At the GGA-PBE level, monoclinic MnPt3O8 (C2/m) (+1.5% biaxial strain in the (001) plane) shows a largest spin moment on one atom of 2.738 μB, an energy relative to the unstrained cell of 3.781 meV/atom, a mean in-plane stress, positive in tension of 3.765 GPa, a density of states within about 0.4 eV of the Fermi level of 0.277 states/eV per atom and a spin polarisation near the Fermi level of 20.06 %.

According to WC, tetragonal NaPb3 (P4/mmm) has a calculated band gap of 0.00 eV. In experiments on NaPb3 (cubic, Pm-3m), the band gap is 0 eV (a metal, no gap).

According to GGA-PBEsol, delta-titanium hydride (Fm-3m) (-1.5% biaxial strain in the (110) plane) has a density of states within about 0.2 eV of the Fermi level of 0.500 states/eV per atom, a mean Fermi velocity of 1.979 10⁵ m/s and a mean in-plane stress, positive in tension of -1.341 GPa.

According to GGA-PBEsol, orthorhombic Pb4SSe3 (Imma) has a volume of 27.6 Å³/atom.

At the GFN1-xTB (tight binding) level, orthorhombic Ti3GeO8 (Cmmm) (remark: doubtful) shows an electron effective mass of 1.63 m_e.

At the GGA-PBEsol level, trigonal CaHfMoO6 (P312) shows a volume of 13.2 Å³/atom.

At the PET-OMat-S (machine-learned potential) level, tetragonal niobium arsenide (I41md) shows a shear modulus (Hill average) of 86.40 GPa, a Young's modulus (Hill average) of 219.9 GPa, an elastic constant C11 of 258.3 GPa, an elastic constant C12 of 153.2 GPa, an elastic constant C13 of 108.1 GPa and an elastic constant C33 of 213.1 GPa.

At the GGA-PBEsol level, monoclinic Ga2AlBN4 (Cm) shows a lattice constant a of 11.01 Å, a lattice constant b of 3.017 Å, a lattice constant c of 5.240 Å, a density of 4.999 g/cm³, a mean distance to the nearest neighbour of 1.741 Å and a β of the conventional cell of 117.0 °.

According to SevenNet-0 (machine-learned potential), trigonal Sr2CaO3 (P-3m1) has an elastic constant C44 of 55.01 GPa, a Poisson's ratio (Hill average) of 0.242, a longitudinal speed of sound in a polycrystal of 5.960 km/s, a transverse speed of sound in a polycrystal of 3.478 km/s and an elastic Debye temperature of 451.5 K.

According to r²SCAN, AuCu3Sn4 (C2) (-1% biaxial strain in the (001) plane) has a longest distance from Au to its first shell of neighbours of 2.810 Å and a strain normal to the (001) plane of 0.967 %.

At the GGA-PBEsol level, a two-dimensional crystal of GeTaVS6 shows an electron affinity of 5.38 eV.

At the r²SCAN level, TaTi3Si4 (Pmmm) shows a density of states within about 0.2 eV of the Fermi level of 0.559 states/eV per atom.

According to TPSS, trigonal GeBiSb3Te7 (P3m1) has a calculated smallest direct gap of 0.229 eV.

According to MACE-MPA-0+D3(BJ) (machine-learned potential), RbLaS2 (R-3m) (+0.8% uniaxial strain along [0001]) has an energy relative to the unstrained cell of 0.315 meV/atom and a uniaxial stress, positive in tension of 0.416 GPa.

According to GGA-PBEsol, trigonal LaBiSc2O6 (P-3m1) has an electron effective mass of 0.51 m_e.

At the GGA-PBEsol level, orthorhombic In2GaSb3 (Imm2) (-4.5% uniaxial strain along [010]) shows an energy relative to the unstrained cell of 14.60 meV/atom and a uniaxial stress, positive in tension of -3.167 GPa.

According to r²SCAN, rhombohedral AuAlPCl (R3m) has a density of states within about 0.2 eV of the Fermi level of 0.216 states/eV per atom and a mean Fermi velocity of 4.387 10⁵ m/s.

At the GGA-PBE level, trigonal Cs2AgScCl6 (P-3m1) (remark: doubtful) shows a hole mass (harmonic mean over directions) of 6.088 m_e.

According to GGA-PBEsol, a two-dimensional crystal of ZrSeTe (-1.5% biaxial strain in its plane) has a density of states within about 0.2 eV of the Fermi level of 0.312 states/eV per atom, an energy relative to the unstrained cell of 3.253 meV/atom and a mean in-plane stress, positive in tension of -0.703 N/m.

At the MACE-MPA-0 (machine-learned potential) level, Mg2Hg4S5Se (P3m1) shows a formation energy of -0.54 eV/atom.

At the PBEsol+SOC level, rhombohedral ZrSiGe2 (R3m) (remark: doubtful: it includes the strain energy of another functional's geometry) shows a formation energy of 0.27 eV/atom.

According to PBE+D3(BJ), rhombohedral WMoS4 (R3m) (+2.25% biaxial strain in the (0001) plane) has a lattice constant a of 3.225 Å, a lattice constant c of 35.67 Å, a density of 6.325 g/cm³, a mean distance to the nearest neighbour of 2.419 Å, a shortest distance from S to its first shell of neighbours of 2.415 Å and a longest distance from S to its first shell of neighbours of 2.422 Å.

According to GGA-PBEsol, hexagonal GdAu2 (P6/mmm) (at 3 GPa) has an elastic constant C13 of 73.76 GPa, an elastic constant C33 of 99.32 GPa, an elastic constant C44 of 29.78 GPa, a largest spin moment on one atom of 6.995 μB, a Poisson's ratio (Hill average) of 0.390 and a longitudinal speed of sound in a polycrystal of 3.107 km/s.

According to GGA-PBE, MgCd3Zn2S6 (P3m1) (-2% biaxial strain in the (0001) plane) has a hole mass (harmonic mean over directions) of 0.452 m_e, an energy relative to the unstrained cell of 6.614 meV/atom and a mean in-plane stress, positive in tension of -2.126 GPa.